rev-vdW-DF2 run on Ru(PF₃)/Ru(0001) adsorption system (remark: a bond is so stretched that an adsorbate may be little more than its pieces; a ligand is bound by another atom than usual) finished: q_Bader(ads) = -0.09 e, ΔΦ upon adsorption (1 adsorbate per 1.02 nm²) = -0.19 eV, highest harmonic wavenumber of the adsorbate = 801 1/cm